Formula & Symmetry & Method & Average distance from the Ga site to its 14 nearest neighbors [Å] \\
\hline
Sc$_3$Co$_6$In$_2$Ga & C2/m, no. 12 & r2SCAN meta-GGA & 2.787 \\